Computed values

ωB97X-D3(BJ) gives the gas-phase protolysis In(CH3)(NH2)2 + NH3 → In(NH2)3 + CH4 an In–C interatomic distance for the bond that reacts in the first reactant of 2.13 Å, an In–C Mayer bond order in the first reactant (reacting bond) of 1.06, a q(In) (Hirshfeld, reactant 1) of 0.65 e, a d(H–N) of the reacting bond in the second reactant of 1.01 Å and a second-reactant Mayer bond order for the H–N bond that undergoes reaction of 1.00.